DFT results

- orthorhombic Fe2PtO6 [No. 58]: r²SCAN+U mean Bader charge (Fe) 1.96 e, mean Bader charge (Pt) 1.83 e, mean Bader charge (O) -0.96 e
- tetragonal Cs2CuNiCl6 [No. 139]: r²SCAN+U+rVV10 mean Bader charge (Cs) 0.86 e, mean Bader charge (Cu) 1.00 e, mean Bader charge (Ni) 1.18 e, mean Bader charge (Cl) -0.65 e